compound, system, method, remark, result
amorphous HfO2 with 6.7 F per nm², "surface Hf atom (bonded to 3 O and 3 F, and to Cl of the adsorbate; 2.7 Å below the adsorbate-free surface's top heavy atom) beside reacted Si2Cl6 (split into Cl5FSi2 (with F from the slab, on Hf) and Cl (on Hf)), coverage 0.84 per nm²", HSE06 ΔSCF on r2SCAN+rVV10 geometries, "its lab check passed, but had no case like this; one small patch, and a learned potential made the glass; the surface is metastable, as it has a lower form; other products may be lower; less sure for a transition metal in a compound", Hf 4f7/2 relative binding energy (substrate line set to zero) 0.91 eV
SiCl4 adsorbed on Si-terminated CoSi2(111) precovered with 2.7 Me-amd per nm², "1.49 nm² cell, Me-amd: N,N'-dimethylacetamidinate", rev-vdW-DF2, the layer has a lower arrangement that the search missed, net QTAIM charge on the adsorbate -0.09 e; Δφ on adsorption 0.37 eV; highest adsorbate normal-mode frequency (harmonic approximation) 585 cm-1
uncovered (110) face of molybdenum, "band of the Si-Cl stretch of Cl bonded to Si (mixed with the symmetric Mo-Si stretch of Si bonded to Cl and three Mo; one mode per cell) at the reacting site before the step SiH2Cl* → SiH2* + Cl* (earlier: SiH2Cl2 dissociates at its bond to Cl), 1.1 nm² per periodic cell", r2SCAN+rVV10, such values missed their lab check in r2SCAN+rVV10, wave number (harmonic) 585 cm-1; harmonic wavenumber after deuteration (H → D) 583 cm-1
W(NtBu)2(NMe2)2 adsorbed on bare Pd(111), molecularly adsorbed at 0.61 per nm², r2SCAN+rVV10, -, shortest N-Pd bond length between adsorbate and surface 2.11 angstrom; largest change in W–N bond distance upon adsorption 0.114 angstrom; largest change in C–N bond distance upon adsorption 0.035 angstrom; largest change in C–H bond distance upon adsorption 0.018 angstrom